Simulation summary

Compound  Space group  System  Functional  Remark  Result
S2W  -  sheet, uniaxially strained by +1% along a shortest lattice vector, transverse dimensions unchanged  Stillinger-Weber (force field)  without LO-TO splitting  top optical phonon 486 cm-1
ZrSnSe4  C2/m  -  r2SCAN+D3(BJ)  -  shortest distance from Se to its first shell of neighbours 2.685 Å; longest distance from Se to its first shell of neighbours 2.762 Å
SnPbSSe  Pm  -1.5% uniaxial strain along [010]  DFT (LDA)  -  energy relative to the unstrained cell 0.930 meV/atom; uniaxial stress, positive in tension -0.797 GPa
In2GaP2Sb  I4mm  -  RPBE  -  density of states within about 0.2 eV of the Fermi level 0.538 states/eV per atom
TaHfSe4  P-6m2  -  PBE+D3(BJ)  -  energy of formation -1.0 eV/atom
RuW3  P2/m  +2.4% shear, axes [010] and [100]  DFT-r2SCAN  -  density of states within about 0.2 eV of the Fermi level 0.805 states/eV per atom; mean Fermi velocity 4.734 10⁵ m/s; energy relative to the unstrained cell 3.397 meV/atom; shear stress 2.967 GPa
Ti3MoSi3Ge  Pm  -  DFT-PBEsol  doubtful: it relaxed to a cell whose proportions differ from the given one's by over 8%  energy of formation -0.5 eV/atom
Pb3S2Se  P-3m1  uniaxial strain ∥ [0001]: +1.5%  DFT-PBEsol  -  volume 27 Å³/atom